Calculated properties

Within DFT (r2SCAN), Sr3V2O8 (R-3c) is found to have a mean surface energy of the equilibrium shape of 0.75 J/m², a share of the equilibrium shape on its main form of face of 38 %, a flatness of the equilibrium shape of 1.12, an elongation of the equilibrium shape of 1, a sphericity of the equilibrium shape of 0.94 and a formation energy of a 5 nm particle of -3.042 eV per atom.
Within r2SCAN+rVV10, Pr3SbSe3 (C2, #5) is found to have a bulk modulus of 68 GPa.